Crystal, Space group, Case, Functional, Remark, Result, experimental value
Ge3SiO8, "Cmmm, orthorhombic", temperature: 300, Boltzmann equation in r²SCAN, -, "average κ_L at room temperature (BTE, r2SCAN) 39.35 W m⁻¹ K⁻¹; r2SCAN phonon thermal conductivity κ_ph in the direction of poorest heat conduction at room temperature 33.5 W m⁻¹ K⁻¹; lattice thermal conductivity anisotropy ratio κ_max/κ_min at room temperature (BTE, r2SCAN) 1.42; average relative linewidth ⟨Γ/ω⟩ at room temperature from the r2SCAN phonon Boltzmann equation 0.78 %; Wigner coherence term as a fraction of the total lattice thermal conductivity at room temperature (r2SCAN, Boltzmann transport) 1.21 %", -
TiGe3O8, Cmmm, temperature: 300, Boltzmann equation in r²SCAN, -, "average κ_L at room temperature (BTE, r2SCAN) 23.63 W m⁻¹ K⁻¹; r2SCAN phonon thermal conductivity κ_ph in the direction of poorest heat conduction at room temperature 20.7 W m⁻¹ K⁻¹; lattice thermal conductivity anisotropy ratio κ_max/κ_min at room temperature (BTE, r2SCAN) 1.41; average relative linewidth ⟨Γ/ω⟩ at room temperature from the r2SCAN phonon Boltzmann equation 1.41 %; Wigner coherence term as a fraction of the total lattice thermal conductivity at room temperature (r2SCAN, Boltzmann transport) 2.67 %", -
Ag2MgGeTe4, "I-4, tetragonal", temperature: 300, Boltzmann equation in r²SCAN+rVV10, -, "average κ_L at room temperature (BTE, r2SCAN) 0.88 W m⁻¹ K⁻¹; lattice contribution to the thermal conductivity along the least conducting axis at room temperature, calculated by solving the BTE with the r²SCAN functional 0.85 W m⁻¹ K⁻¹; lattice thermal conductivity anisotropy ratio κ_max/κ_min at room temperature (BTE, r2SCAN) 1.04; average relative linewidth ⟨Γ/ω⟩ at room temperature from the r2SCAN phonon Boltzmann equation 4.31 %; Wigner coherence term as a fraction of the total lattice thermal conductivity at room temperature (r2SCAN, Boltzmann transport) 9.75 %", -
MgGa2GeN4, "Pmn2_1, orthorhombic", temperature: 300, Boltzmann equation in r²SCAN, -, "average κ_L at room temperature (BTE, r2SCAN) 92.95 W m⁻¹ K⁻¹; r2SCAN phonon thermal conductivity κ_ph in the direction of poorest heat conduction at room temperature 88.1 W m⁻¹ K⁻¹; lattice thermal conductivity anisotropy ratio κ_max/κ_min at room temperature (BTE, r2SCAN) 1.12; average relative linewidth ⟨Γ/ω⟩ at room temperature from the r2SCAN phonon Boltzmann equation 0.43 %; Wigner coherence term as a fraction of the total lattice thermal conductivity at room temperature (r2SCAN, Boltzmann transport) 0.18 %", -
Cu2HgSiSe4, "I-42m, tetragonal", temperature: 300, Boltzmann equation in r²SCAN, -, "average κ_L at room temperature (BTE, r2SCAN) 1.36 W m⁻¹ K⁻¹; lattice contribution to the thermal conductivity along the least conducting axis at room temperature, calculated by solving the BTE with the r²SCAN functional 1.16 W m⁻¹ K⁻¹; lattice thermal conductivity anisotropy ratio κ_max/κ_min at room temperature (BTE, r2SCAN) 1.26; average relative linewidth ⟨Γ/ω⟩ at room temperature from the r2SCAN phonon Boltzmann equation 4.08 %; Wigner coherence term as a fraction of the total lattice thermal conductivity at room temperature (r2SCAN, Boltzmann transport) 7.50 %", -
Ba4PtP2, "I-42d, tetragonal", temperature: 300, Boltzmann equation in r²SCAN+rVV10, -, "average κ_L at room temperature (BTE, r2SCAN) 1.16 W m⁻¹ K⁻¹; lattice contribution to the thermal conductivity along the least conducting axis at room temperature, calculated by solving the BTE with the r²SCAN functional 1.12 W m⁻¹ K⁻¹; lattice thermal conductivity anisotropy ratio κ_max/κ_min at room temperature (BTE, r2SCAN) 1.11; average relative linewidth ⟨Γ/ω⟩ at room temperature from the r2SCAN phonon Boltzmann equation 2.37 %; Wigner coherence term as a fraction of the total lattice thermal conductivity at room temperature (r2SCAN, Boltzmann transport) 12.82 %", -
KPbLaSn2Te5, "R3m, rhombohedral", temperature: 300, Boltzmann equation in r²SCAN+rVV10, -, "average κ_L at room temperature (BTE, r2SCAN) 1.04 W m⁻¹ K⁻¹; lattice contribution to the thermal conductivity along the least conducting axis at room temperature, calculated by solving the BTE with the r²SCAN functional 0.66 W m⁻¹ K⁻¹; lattice thermal conductivity anisotropy ratio κ_max/κ_min at room temperature (BTE, r2SCAN) 1.85; average relative linewidth ⟨Γ/ω⟩ at room temperature from the r2SCAN phonon Boltzmann equation 2.29 %; Wigner coherence term as a fraction of the total lattice thermal conductivity at room temperature (r2SCAN, Boltzmann transport) 15.23 %", -
Ag5Mn4Ga5CrTe15, "Cm, monoclinic", temperature: 300, Boltzmann equation in r²SCAN, without scattering by spins, "average κ_L at room temperature (BTE, r2SCAN) 1.17 W m⁻¹ K⁻¹; lattice contribution to the thermal conductivity along the least conducting axis at room temperature, calculated by solving the BTE with the r²SCAN functional 0.93 W m⁻¹ K⁻¹; lattice thermal conductivity anisotropy ratio κ_max/κ_min at room temperature (BTE, r2SCAN) 1.39", -
Te8S, "C2, monoclinic", temperature: 300, Boltzmann equation in r²SCAN+rVV10, -, "average κ_L at room temperature (BTE, r2SCAN) 1.10 W m⁻¹ K⁻¹; lattice contribution to the thermal conductivity along the least conducting axis at room temperature, calculated by solving the BTE with the r²SCAN functional 0.79 W m⁻¹ K⁻¹; lattice thermal conductivity anisotropy ratio κ_max/κ_min at room temperature (BTE, r2SCAN) 2.08; average relative linewidth ⟨Γ/ω⟩ at room temperature from the r2SCAN phonon Boltzmann equation 2.45 %; Wigner coherence term as a fraction of the total lattice thermal conductivity at room temperature (r2SCAN, Boltzmann transport) 7.81 %", -
Ge2SiO6, "P4_2/mnm, tetragonal", temperature: 300, Boltzmann equation in r²SCAN, -, "average κ_L at room temperature (BTE, r2SCAN) 36.37 W m⁻¹ K⁻¹; r2SCAN phonon thermal conductivity κ_ph in the direction of poorest heat conduction at room temperature 33.4 W m⁻¹ K⁻¹; lattice thermal conductivity anisotropy ratio κ_max/κ_min at room temperature (BTE, r2SCAN) 1.27; average relative linewidth ⟨Γ/ω⟩ at room temperature from the r2SCAN phonon Boltzmann equation 0.74 %; Wigner coherence term as a fraction of the total lattice thermal conductivity at room temperature (r2SCAN, Boltzmann transport) 1.36 %", -
Sr2AgHgCdV3O12, "Ibca, orthorhombic", temperature: 300, Boltzmann equation in r²SCAN, -, "average κ_L at room temperature (BTE, r2SCAN) 0.98 W m⁻¹ K⁻¹; lattice contribution to the thermal conductivity along the least conducting axis at room temperature, calculated by solving the BTE with the r²SCAN functional 0.90 W m⁻¹ K⁻¹; lattice thermal conductivity anisotropy ratio κ_max/κ_min at room temperature (BTE, r2SCAN) 1.13; mode-averaged phonon linewidth normalized by frequency at room temperature with the r2SCAN meta-GGA 6.7 %; r2SCAN coherence fraction κ_C/(κ_P + κ_C) at room temperature 66 %", -
MgNb2O4, "Pnnm, orthorhombic", temperature: 300, Boltzmann equation in r²SCAN, -, "average κ_L at room temperature (BTE, r2SCAN) 29.66 W m⁻¹ K⁻¹; lattice contribution to the thermal conductivity along the least conducting axis at room temperature, calculated by solving the BTE with the r²SCAN functional 10.26 W m⁻¹ K⁻¹; lattice thermal conductivity anisotropy ratio κ_max/κ_min at room temperature (BTE, r2SCAN) 4.43; average relative linewidth ⟨Γ/ω⟩ at room temperature from the r2SCAN phonon Boltzmann equation 0.59 %; Wigner coherence term as a fraction of the total lattice thermal conductivity at room temperature (r2SCAN, Boltzmann transport) 0.79 %", -
AlN, "Fm-3m, cubic", "temperature: 300, grain: 20", Boltzmann equation in r²SCAN, -, "average κ_L at room temperature (BTE, r2SCAN) 75.33 W m⁻¹ K⁻¹; lattice contribution to the thermal conductivity along the least conducting axis at room temperature, calculated by solving the BTE with the r²SCAN functional 75.33 W m⁻¹ K⁻¹; lattice thermal conductivity anisotropy ratio κ_max/κ_min at room temperature (BTE, r2SCAN) 1.00; average relative linewidth ⟨Γ/ω⟩ at room temperature from the r2SCAN phonon Boltzmann equation 0.80 %; Wigner coherence term as a fraction of the total lattice thermal conductivity at room temperature (r2SCAN, Boltzmann transport) 1.00 %; average lattice thermal conductivity at room temperature for a grain size of 20 nm (r2SCAN) 22.8 W m⁻¹ K⁻¹", "AlN (phase not stated): thermal conductivity 173.2 W/(m K) (ceramic, sintered at 5 GPa, then annealed at 5 GPa, 970 C, 2 h; contains grain-boundary phase; density 3.318 g/cm3)"
MgHg2ZnSe4, "I-42m, tetragonal", temperature: 300, Boltzmann equation in r²SCAN+rVV10, -, "average κ_L at room temperature (BTE, r2SCAN) 1.04 W m⁻¹ K⁻¹; lattice contribution to the thermal conductivity along the least conducting axis at room temperature, calculated by solving the BTE with the r²SCAN functional 0.61 W m⁻¹ K⁻¹; lattice thermal conductivity anisotropy ratio κ_max/κ_min at room temperature (BTE, r2SCAN) 2.05; mean relative phonon linewidth at room temperature (dispersion-corrected r2SCAN) 5.9 %; Wigner coherence term as a fraction of the total lattice thermal conductivity at room temperature (r2SCAN, Boltzmann transport) 11.72 %", -
Rb3InAs2, "Ibam, orthorhombic", temperature: 300, Boltzmann equation in r²SCAN+rVV10, -, "average κ_L at room temperature (BTE, r2SCAN) 0.73 W m⁻¹ K⁻¹; lattice contribution to the thermal conductivity along the least conducting axis at room temperature, calculated by solving the BTE with the r²SCAN functional 0.62 W m⁻¹ K⁻¹; lattice thermal conductivity anisotropy ratio κ_max/κ_min at room temperature (BTE, r2SCAN) 1.42; mean relative phonon linewidth at room temperature (dispersion-corrected r2SCAN) 3.6 %", -
Cs3Ag2GaS4, "P2_1/c, monoclinic", temperature: 300, Boltzmann equation in r²SCAN+rVV10, -, "average κ_L at room temperature (BTE, r2SCAN) 0.28 W m⁻¹ K⁻¹; lattice contribution to the thermal conductivity along the least conducting axis at room temperature, calculated by solving the BTE with the r²SCAN functional 0.26 W m⁻¹ K⁻¹; lattice thermal conductivity anisotropy ratio κ_max/κ_min at room temperature (BTE, r2SCAN) 1.21; mean relative phonon linewidth at room temperature (dispersion-corrected r2SCAN) 6.3 %; proportion of κ_lat due to interband phonon tunnelling at room temperature (r2SCAN with vdW interactions) 53 %", -